DFT results

Formula  System  Method  Remark  Reaction free energy ΔG at 100 °C and 1 bar [kJ/mol]  Reaction free energy ΔG at 200 °C and 1 bar [kJ/mol]  Reaction free energy ΔG at 300 °C and 1 bar [kJ/mol]  Reaction free energy ΔG at 400 °C and 1 bar [kJ/mol]
gas-phase reaction WF6 + SiH3OH → W(OSiH3)F5 + HF  second reactant: a molecular model of a lone silanol, in its smallest model; surface modeled: silica  ωB97M-V//ωB97X-D3(BJ)  not checked against measurements  -11.2  -9.8  -8.4  -6.9